Within r2SCAN, tetragonal ScY4As5(001) surface (space group I4/m, no. 87) (8.5 Å slab) is found to have a work function φ of 3.83 eV. orthorhombic RhIrLa2Mg4(010) surface (space group Amm2, no. 38) (6.2 Å slab) was studied in HSE06, where its work function φ equals 3.27 eV. Within PBEsol, the (10-10) surface of Sc2Fe3Cu (space group P63/mmc) (8.3 Å film) is found to have a work function φ of 3.46 eV. Within optB88-vdW, orthorhombic Nb3SiN(110) surface (space group Cmcm, no. 63) (9.4 Å slab) is found to have a work function φ of 3.97 eV. monoclinic SnAuPd4(100) surface (space group C2/m, no. 12) (16.7 Å slab) was studied in OFR2, where its work function φ equals 4.47 eV. The (100) surface of Pd6Au2Ag (space group C2/m) (8.4 Å film) was studied in TM, where its work function φ equals 4.96 eV. Al substituting for Ge (next to 2 S and 4 Se) in a sheet of Sn2Ge2S3Se5 (1 in 4) was studied in rev-vdW-DF2 (remark: doubtful), where its work function φ equals 6.36 eV. Within PBEsol, tetragonal Co2CaP2(100) surface (space group P4/nmm, no. 129) (3.8 Å slab) is found to have a work function φ of 3.69 eV. Within PBEsol, the (10-10) surface of NbV5 (space group P-3m1) (11.1 Å film) is found to have a work function φ of 3.93 eV. Within HSE06, a (010) film of Mg2Zn3Al2 (about 10 Å thick (on the ordered crystal's own axes)) is found to have a work function φ of 4.18 eV. Within LDA, a freestanding sheet of hexagonal NbTe2 (space group P6_3/mmc, no. 194) (number of layers: 1) is found to have a work function φ of 4.83 eV. trigonal Cu2RhSc3(10-10) surface (space group P-3m1, no. 164) (11.8 Å slab) was studied in HSE06, where its work function φ equals 3.34 eV. monoclinic Pt5Ge(110) surface (space group C2/m, no. 12) (13.4 Å slab) was studied in r2SCAN, where its work function φ equals 5.41 eV. The (100) surface of Sc2NiIn2Sn4 (space group Cmmm) (4.2 Å film) was studied in HISS, where its work function φ equals 4.35 eV. tetragonal Ni4YAs2(001) surface (space group P4_2/mnm, no. 136) (9.3 Å slab) was studied in PBEsol, where its work function φ equals 4.30 eV. A (010) film of Ti3V2C5 (about 8 Å thick) was studied in r2SCAN, where its work function φ equals 4.16 eV. Within PBEsol, tetragonal BiAgCs2Cl6(100) surface (space group I4/m, no. 87) (3.8 Å slab) is found to have a work function φ of 5.25 eV. Within HSE06, the (10-10) surface of TiTaC2 (space group P-3m1) (6.3 Å film) is found to have a work function φ of 4.08 eV. The (100) surface of Pt2AuGa2 (space group P4/mbm) (11.1 Å film) was studied in r2SCAN, where its work function φ equals 4.95 eV. Within r²SCAN+rVV10, tetragonal FeHfScMg(110) surface (space group P4mm, no. 99) (8.6 Å slab) is found to have a work function φ of 3.87 eV. Within PBEsol, tetragonal In4Pd5Hf(110) surface (space group P4/mmm, no. 123) (4.7 Å slab) is found to have a work function φ of 4.39 eV. Within r²SCAN+rVV10, tetragonal Ga3Ni2Ru(110) surface (space group P4/mmm, no. 123) (8.5 Å slab) is found to have a work function φ of 4.88 eV. Within rev-vdW-DF2, the (110) surface of Mo2GeSi3 (space group P4mm) (6.8 Å film) is found to have a work function φ of 4.48 eV. Within PBEsol, the (110) surface of TaCu5 (space group P4/mmm) (7.7 Å film) is found to have a work function φ of 4.63 eV. Within WC, a (001) film of Co2Pt (about 11 Å thick, with Ni for the outermost Co) is found to have a work function φ of 4.94 eV. rhombohedral V3C2(0001) surface (space group R-3c, no. 167) (9.1 Å slab) was studied in HSE06, where its work function φ equals 5.29 eV. Within r2SCAN, hexagonal Pd3Pt3Mo(0001) surface (space group P6_3/m, no. 176) (6.7 Å slab) is found to have a work function φ of 5.22 eV. Within HSE03, tetragonal Al4Nb2La(100) surface (space group I4/mmm, no. 139) (10.5 Å slab) is found to have a work function φ of 4.26 eV. The (101) surface of BaCu2P2 (space group I4/mmm) (11.3 Å film) was studied in PBEsol, where its work function φ equals 4.55 eV. tetragonal NiCaCN(100) surface (space group P4/nmm, no. 129) (6.8 Å slab) was studied in LDA, where its work function φ equals 3.28 eV. Within HSE06, a (001)-cut slab of W6V5Ta (~13 Å thick ({110} of the parent cubic lattice), outermost V replaced by Ti) is found to have a work function φ of 4.94 eV. Within optPBE-vdW, a (001)-cut slab of Ag2Au5Pd2 (thickness: approx. 8 Å, indexing: ordered cell, substitution: Zn for outermost Au) is found to have a work function φ of 4.32 eV.